{"formula": "monoclinic PdB2O4", "sg": "No. 15", "case": "in the ZnB2O4 lattice", "xc": "DFT (PBEsol)", "density of electronic states g(E) within roughly 0.4 eV on either side of the Fermi level [states/eV per atom]": 0.354}
{"formula": "monoclinic BiGa6Ca3Sb2", "sg": "No. 12", "xc": "DFT (PBEsol)", "density of electronic states g(E) within roughly 0.4 eV on either side of the Fermi level [states/eV per atom]": 0.415}